DFT results

Pt4AsP6N [P1] by LAK (remark: doubtful: it includes the strain energy of another functional's geometry) → formation energy referenced to the P21 phases of Pt2P3N and Pt2AsP3 33.93 meV atom⁻¹